First-principles data

Crystal; Symmetry; Functional; net magnetic moment μ [μB/atom]
KMo2F7; P2/m; DFT (PBE); 0.00